Simulation summary

NbOsSb (F-43m), neutral Os antisite on the Sb site (OsSb), supercell size: 24 atoms, reference: pure elements by LAK (remark: doubtful: it includes the strain energy of another functional's geometry) -> formation energy 3.33 eV
ScPt₆Al (P4/mmm), neutral B in an interstitial position (Bᵢ), supercell size: 32 atoms, reference: pure elements by optB88-vdW (remark: doubtful: it includes the strain energy of another functional's geometry) -> formation energy 0.33 eV
La2Pt4Ga3Si (P-4m2), neutral Si-on-Ga antisite (4-fold site), 30-atom cell, from the pure elements by DFT-HSE06 (remark: doubtful: it includes the strain energy of another functional's geometry) -> formation energy -0.33 eV
ScZnGaO₄ (R3m), neutral Zn-site vacancy (VZn), supercell size: 28 atoms, reference: pure elements by DFT-r2SCAN -> formation energy 6.41 eV
Au4Hf2ZrSn4 (I-42m), neutral Zr-on-Sn antisite (site 1 of 2), 33-atom cell, from the pure elements by PET-MAD-S 1.6 (machine-learned potential) -> formation energy 1.93 eV
In₄GaAl₂As₇ (P1), neutral Al-site vacancy (VAl) (site 1 of 2), supercell size: 28 atoms, reference: pure elements by DFT-r2SCAN (remark: doubtful: it includes the strain energy of another functional's geometry) -> formation energy 4.17 eV
Ge₃Si (P3), neutral Si-site vacancy (VSi) (site 2 of 3), supercell size: 72 atoms, chemical potential limit: Ge-rich by SevenNet-l3i5 (machine-learned potential) -> formation energy 1.60 eV
Mg₂AgGeTe₄ (I-42m), neutral Ge-site vacancy (VGe), supercell size: 32 atoms, reference: pure elements by PET-MAD-S 1.6 (machine-learned potential) -> formation energy 0.27 eV
Nb₄Ru₅Zn (P4/mmm), neutral Zn-site vacancy (VZn), supercell size: 40 atoms, reference: pure elements by DFT-r2SCAN -> formation energy 1.85 eV
TaWGeSi₃ (P4mm), neutral Si antisite on the Ge site (SiGe), supercell size: 24 atoms, reference: pure elements by DFT-PBEsol -> formation energy -0.55 eV
Sr₃TaTi₂O₉ (P-3m1), neutral Sr antisite on the Ti site (SrTi), supercell size: 45 atoms, reference: pure elements by DFT-HSE06 (remark: doubtful: it includes the strain energy of another functional's geometry) -> formation energy 3.14 eV
HfZrSnN (P-6m2), neutral Zr antisite on the Hf site (ZrHf), supercell size: 32 atoms, reference: pure elements by DFT-HSE06 (remark: doubtful: it includes the strain energy of another functional's geometry) -> formation energy -0.32 eV
Pb₃Zn₂S₂Te₃ (Cm), neutral Pb antisite on the Te site (PbTe) (site 3 of 3), supercell size: 30 atoms, reference: pure elements by r²SCAN+SOC (remark: doubtful: it includes the strain energy of another functional's geometry) -> formation energy 1.77 eV
GdCo₂Si₂ (I4/mmm), neutral Co antisite on the Si site (CoSi), supercell size: 40 atoms, reference: pure elements by DFT-r2SCAN (remark: doubtful) -> formation energy 2.67 eV
CuAlTe2, neutral Te vacancy (site 1 of 2) in a sheet, 36-atom cell, from the pure elements by DFT-HSE06 (remark: doubtful: it includes the strain energy of another functional's geometry) -> formation energy 1.76 eV
Ca₂IrCuN (P4/mmm), neutral Cu-site vacancy (VCu), supercell size: 30 atoms, reference: pure elements by DFT-PBEsol -> formation energy -0.12 eV
PdSnSe₄ (C2/m), neutral Sn-site vacancy (VSn), supercell size: 36 atoms, reference: pure elements by LAK (remark: doubtful: it includes the strain energy of another functional's geometry) -> formation energy 2.67 eV
KTaO₃ (Cmmm), neutral K-site vacancy (VK), supercell size: 30 atoms, reference: pure elements by DFT-PBEsol -> formation energy 4.02 eV
Y₂Ru₃Cu (R-3m), neutral Cu antisite on the Ru site (CuRu), supercell size: 24 atoms, reference: pure elements by r²SCAN-L (remark: doubtful: it includes the strain energy of another functional's geometry) -> formation energy -0.04 eV
LuAg₄ (C2/m), neutral Lu-site vacancy (VLu), supercell size: 30 atoms, chemical potential limit: Ag-rich by PET-OMAD-S (machine-learned potential) -> formation energy 1.35 eV
W₃MoO₈ (Cm), neutral W-site vacancy (VW) (site 3 of 3), supercell size: 36 atoms, reference: pure elements by DFT-PBEsol -> formation energy 0.61 eV
Fe₂Pt₃Ni₃ (Pmmm), neutral Pt antisite on the Ni site (PtNi) (site 3 of 3), supercell size: 32 atoms, reference: pure elements by r²SCAN+rVV10 (remark: doubtful: it includes the strain energy of another functional's geometry) -> formation energy 0.15 eV
MnIr₂Co (P4/mmm), neutral N in an interstitial position (Nᵢ), supercell size: 32 atoms, reference: pure elements by DFT-PBEsol -> formation energy 1.08 eV
Sc8As4S3 (C2/m), neutral Sc vacancy (next to 2 As and 3 S), 30-atom cell, from the pure elements by DFT-r2SCAN -> formation energy 2.20 eV
Sc₄Sb₃Se (Pmm2), neutral Se-site vacancy (VSe), supercell size: 32 atoms, reference: pure elements by SOGGA (remark: doubtful: it includes the strain energy of another functional's geometry) -> formation energy 4.62 eV
Cd₅ZnSe₆ (P3m1), neutral Se-site vacancy (VSe) (site 5 of 6), supercell size: 36 atoms, reference: pure elements by DFT-PBEsol -> formation energy 2.75 eV
Ti₃InN (Cmmm), neutral In antisite on the Ti site (InTi) (15-fold site), supercell size: 30 atoms, reference: pure elements by BEEF-vdW (remark: doubtful: it includes the strain energy of another functional's geometry) -> formation energy 2.65 eV
Ti₅TaAl₂C₄ (P-3m1), neutral C-site vacancy (VC) (next to 6 Ti), supercell size: 48 atoms, reference: pure elements by DFT-PBEsol -> formation energy 2.45 eV
CdPd₃O₄ (Pm-3n), neutral Cd-site vacancy (VCd), supercell size: 32 atoms, reference: pure elements by DFT-HSE06 (remark: doubtful: it includes the strain energy of another functional's geometry) -> formation energy 2.40 eV
In3GaAs4 (Pmm2), neutral Ga interstitial, 32-atom cell, from the pure elements by DFT-PBEsol -> formation energy 1.95 eV
PbSi₂C₃ (P3m1), neutral Si-site vacancy (VSi) (site 1 of 4), supercell size: 36 atoms, reference: pure elements by PET-OMat-S (machine-learned potential) -> formation energy 1.86 eV
HfSn₃S₆Se₂ (Pm), neutral Sn-site vacancy (VSn) (next to 2 S and 4 Se), supercell size: 24 atoms, reference: pure elements by HSE06+D3(BJ) (remark: doubtful: it includes the strain energy of another functional's geometry) -> formation energy 4.52 eV